Computed values

* Ni$_{2}$GeS$_{4}$ [I$\bar{4}$2m]: PBEsol lowest optical phonon at the zone centre (negative if imaginary) 84.29 cm⁻¹